clean (110) surface of NiAl, surface Ni atom (bonded to 6 Al and 3 Ni, and to 2 C of the adsorbate; level with the adsorbate-free surface's top heavy atom) beside intact adsorbed thiophene, areal coverage of 1.08 per square nanometer by RPBE ΔSCF on r²SCAN+rVV10 geometries (remark: its lab check passed, but had no case like this) => Ni 2p3/2 binding energy (referenced to the Fermi level, calibrated to one measured line) 853.03 eV, XPS chemical shift of Ni 2p3/2 from the substrate component 0.15 eV
pristine NiSi(010) in the Pnma setting with b as the smallest lattice parameter, surface Ni atom (bonded to 4 Si, and to Cl of the adsorbate; 0.2 Å above the adsorbate-free surface's top heavy atom; one of 2 alike) beside intact adsorbed SiH2Cl2, areal coverage of 0.89 per square nanometer by RPBE ΔSCF on r²SCAN+rVV10 geometries (remark: its lab check passed, but had no case like this; the thin slab distorts; the surface is metastable, as it has a lower form; its calibration, in a metal, may not carry over; at best metastable, as a reacted form is lower) => Ni 2p3/2 binding energy (referenced to the Fermi level, calibrated to one measured line) 852.83 eV